Simulation summary

Within HSE06, barium bromosilicate (Ba5SiO4Br6) (C2/c) is found to have a computed min. direct gap of 5.79 eV and a computed band gap in the presence of spin-orbit coupling of 5.75 eV.

Bi1 Cs1 I6 Mg1 (P312) was studied in HSE06, where its computed min. direct gap equals 3.68 eV, its computed band gap in the presence of spin-orbit coupling equals 2.45 eV and its computed direct gap E_g,dir with spin-orbit coupling included equals 2.46 eV.